DFT results

B3LYP-D4/C-PCM with 12 explicit outer waters run on dication [Ce(HSO₄)(H₂O)₇]²⁺ in water, square antiprismatic, doublet, ligand bound by 1 sulfuryl O, protonated at sulfuryl O; ligand, in any protonation state: sulfate finished: mean bond length from Ce to the ligand's sulfuryl O = 2.579 Å, average Ce–OH₂ bond length = 2.578 Å, number of hydrogen bonds donated to outer-sphere water molecules = 13, total number of HBs accepted from the outer solvating waters = 4